Computed values

ZrSiTe, two-dimensional crystal | WC | work function: 4.7 eV
monoclinic ZnSiO3 in C2/m, uniaxial strain ε = +3% along [010] | LDA | me*: 0.34 m0
tetragonal Sr2ZrNbO6 in I4/m | MACE-MPA-0 (machine-learned potential) | ΔE (vs. P4/mmm phase): -24.23 meV per atom
Y2CN in R-3m | PET-OMat-S (machine-learned potential) | minimum optical phonon frequency ω_min at the Γ point (imaginary modes negative): 137.4 1/cm